crystal & space group & case & functional & result \\
\hline
orthorhombic CuSbF₄ & Cmmm & under an applied pressure of 4 GPa & DFT (PBEsol) & cell volume per atom 14.0 Å3/atom \\
SiGe & R3m & -0.5% biaxial strain in the (0001) plane & DFT (r2SCAN) & frequency of the lowest Γ-point optical mode (negative values denote imaginary frequencies) 95.87 cm-1 \\